Computed values

Ge1 Se4 Tl2 Zn1 (space group No. 121), Vac_{Ge}[0] defect, periodic cell with 32 atoms; PBEsol; average outward displacement of the defect's nearest neighbors 0.350 Å; maximum change in position of a host atom 0.571 Å
AlIn2P2As (space group Cm); PBEsol; m_h* (harmonic average over directions) 0.204 m_0; ΔH_mix relative to In3P2As (Cm) and Al3P2As (Cm) 10.71 meV/atom
TaNbN (space group P4/nmm); PBE; cell length a 3.149 Å; c 8.012 Å
alpha-ThSi2-type LaSi2(100) surface, 8.7 Å thick; LDA (remark: doubtful); N(E) within ~0.2 eV of E_F 0.634 states/eV per atom